{"compound": "N-doped Σ17(530)[001] symmetric tilt grain boundary in bcc W", "system": "boundary loaded with 1.14 solute atoms per nm²", "method": "r2SCAN", "remark": "this method missed its lab check", "ΔE_seg of the lowest-energy segregation site vs. the most stable bulk W site (negative = favourable) [eV]": -2.59}